DFT results

| Compound | Symmetry | System | Method | Remark | Result |
|---|---|---|---|---|---|
| Cs2PdF6 | Fm-3m | -2% uniaxial strain along [111] | WC | - | directionally averaged hole effective mass (harmonic mean) 3.889 m0; energy relative to the unstrained structure 0.524 meV atom⁻¹; uniaxial stress (tension positive) -0.472 GPa |
| orthorhombic Ba3Ti2O7 | Fmm2, no. 42 | +1% biaxial strain in the (001) plane | PBE | doubtful | directionally averaged hole effective mass (harmonic mean) 1.387 m0 |